First-principles data

C jump around site 13 at Si(001)/SiO2 (model B, path S→Si⁴⁺→O, S on one O site, Si-O-Si = 138° and 131°, strain ε = -3.0%) by PET-MAD (a learned potential) → formation energy relative to the atom in crystalline Si 3.72 eV, energy change in the hop 1.05 eV
O migration along the Si⁴⁺–O–Si⁴⁺ bridge in a-SiO2 (model C, across 46, Si–O–Si bond angle 162°) by PET-MAD (a learned potential) → formation energy relative to the atom in crystalline Si 4.99 eV, energy change in the hop -6.1e-05 eV
silicon atom hopping along the O-Si⁴⁺-O linkage in model A of the amorphous SiO2 network (around site 80, Si-O-Si bond angles of 138° and 171°) by PET-MAD (a learned potential) → formation energy relative to the atom in crystalline Si 3.74 eV, energy change in the hop 0.204 eV
Al hopping along O-Si⁴⁺-O at a Si(111)/SiO2 interface, model A (around 6: Si-O-Si 130° and 120°) at -3.0% strain by PET-MAD (a learned potential) → formation energy relative to the atom in crystalline Si 1.70 eV, energy change in the hop 0.0665 eV
Si diffusion across the Si³⁺-O-Si⁴⁺ bridge with its Si³⁺ replaced by C at the SiO2/Si(001) interface (model A, site 5, Si-O-Si bond angle 134°, strain -4.0%) by PET-MAD (a learned potential) → formation energy relative to the atom in crystalline Si 2.13 eV, energy change in the hop 1.70 eV
P hopping along Si³⁺-O-Ge(for Si⁴⁺) at a rough Si(001)/SiO2 interface (across 28: Si-O-Si 163°) by HSE06 → formation energy relative to the atom in crystalline Si 3.85 eV, energy change in the hop -0.981 eV
Ge diffusion step along O-Si⁴⁺-O (site 9, θ(Si-O-Si) = 118°, 126°) in an amorphous SiO2 network with a VO defect by HSE06 → formation energy relative to the atom in crystalline Si 6.75 eV, energy change in the hop -1.31 eV, migration barrier 0 eV
O hopping along Ge(for Si³⁺)-CH2(for O)-Si⁴⁺ at a Si(001)/SiO2 interface, model A (across 1: Si-O-Si 118°) at -4.0% strain by HSE06 (VASP, on a learned potential's structure, spin orbit: False) → formation energy relative to the atom in crystalline Si 1.91 eV, migration barrier 1.57 eV
single Pb hop via Si⁰-Si²⁺-O (Si(001)/SiO2 interface, model A, entry #38, r(Si-Si) = 2.34 Å, θ(Si-O-Si) = 143°) by PET-MAD (a learned potential) → formation energy relative to the atom in crystalline Si 3.86 eV, energy change in the hop 0.194 eV
Pd hopping along Si⁴⁺-O-Si⁴⁺ in amorphous SiO2, model D (across 6: Si-O-Si 116°) by PET-MAD (a learned potential, repeats: 2x2x1) → formation energy relative to the atom in crystalline Si 1.69 eV, migration barrier 0.575 eV
single C hop via Si⁰-Si²⁺-O (Si(001)/SiO2 interface, model A, entry #38, r(Si-Si) = 2.34 Å, θ(Si-O-Si) = 143°) by HSE06 → formation energy relative to the atom in crystalline Si 1.15 eV, energy change in the hop 3.55 eV, migration barrier 3.78 eV
single As hop via Si⁰-Si²⁺-O (Si(111)/SiO2 interface, model A, entry #8, r(Si-Si) = 2.41 Å, θ(Si-O-Si) = 130°) by HSE06 (CP2K, on a learned potential's structure) → formation energy relative to the atom in crystalline Si 1.39 eV, energy change in the hop 1.24 eV